DFT results

formula & space group & system & theory & remark & result \\
\hline
delta-TiH2 & Fm-3m & (111) surface, 23.0 Å film & DFT-PBE & - & DOS within ~0.2 eV of E$_F$ 0.654 states/eV per atom \\
Co & - & (111)-oriented slab, approximately 14 Å thick, with Pt on the outermost Co sites & LDA (VWN) & - & DOS within ~0.2 eV of E$_F$ 1.093 states/eV per atom; spin polarization around the Fermi energy -67.48 %; largest local magnetic moment (spin contribution) 1.807 μB \\
(100)-oriented WAs$_2$ surface & C2/m, no. 12 & 7.9 Å thick & DFT-PBEsol & - & DOS within ~0.2 eV of E$_F$ 0.638 states/eV per atom \\
PdSb2 & Pa-3 & (001) surface, 6.5 Å film & AM05 & doubtful & DOS within ~0.2 eV of E$_F$ 0.274 states/eV per atom \\